Within RPBE on PBEsol geometries, substitutional Hf on the Al site at the 1/2⟨110⟩ 60° dislocation in Al (Fm-3m) (1/2⟨110⟩(111) slip system, dislocation line along ⟨110⟩, one defect every 8.5 Å along the dislocation) (remark: the same calculation in r2SCAN missed its lab check) is found to have a dislocation binding energy Eb (Eb > 0 means attraction) of 0.15 eV.
Within r2SCAN, ZnO (P63mc) (WZ, (11-22)[-1-123] shear loading, other σij = 0) is found to have a min. Zn-O distance at max. stress (neighbors defined at zero strain) of 1.97 Å and a length of the longest original Zn–O bond at the stress maximum of 2.00 Å.
Within PBEsol, a single Co adatom on 4H-SiC(0001), with one H on each top Si atom (including any reaction with the surface) (remark: the same calculation in r2SCAN+rVV10 missed its lab check; it reacts with the surface, and a lower structure may well be missing) is found to have an adatom binding energy Eb, free-atom reference (positive = bound) of 3.66 eV.
Within DLPNO-CCSD(T)/CBS//B3LYP-D4 plus ωB97M-V/SMD solvation, the cleavage of the Si–C bond in SiF3-CH2SiH3 (model cluster for SiC or SiCO) by aqueous F⁻ (3 additional explicit H₂O, etchant at 1 mol L⁻¹, associative reaction path) (remark: this method missed its lab check; the change with temperature is unreliable) is found to have a log₁₀(k_TST/s⁻¹) per bond (80 °C, [etchant] = 1 M) of -6.9.
Within ωB97X-D3(BJ), gaseous SiHMe (name: hydrido(methyl)silicon) is found to have a center-to-ligand Si-H separation of 1.525 Å, a distance between the silicon and carbon atoms of 1.893 Å and a C-Si-H bond angle of 95 °.
a 5-atom Ti cluster on Si(111), with one CH3 on each top Si atom (lowest form found, unreacted with the surface) was studied in PBEsol (remark: the same calculation in r2SCAN+rVV10 missed its lab check; may include a change of the surface itself; rests on an intact structure that is metastable against reacting with the surface), where its formation energy per atom with respect to bulk metal equals 2.54 eV, its per-atom atomization energy of the supported cluster, to free atoms and the bare surface equals 3.28 eV and its E_3 + E_2 − EN (adsorbed clusters, N the total number of atoms) equals 2.85 eV.
diffusion of the Ni self-interstitial along the (101) twin boundary in MnP-type NiSi was studied in PBEsol (remark: not checked against measurements), where its segregation energy relative to the same defect in bulk NiSi (negative = favourable) equals -1.53 eV.
The reaction MoCp2H2 → C10H11Mo* + H* (by C-H scission; MoCp2H2 = bis(cyclopentadienyl)dihydridomolybdenum) at a full inhibitor layer of bis(dimethylamino)dimethylsilane (bound by SiMe2(NMe2)2 → SiC6H17N2* + ½ H2; 2.0 per nm²) on bare molybdenum(110) (cell footprint 1.54 nm²) was studied in rev-vdW-DF2//r2SCAN+rVV10 (remark: not checked against measurements; the inhibitors move aside, over an unknown barrier), where its reaction energy from the separated reactants to the adsorbed products equals -0.76 eV.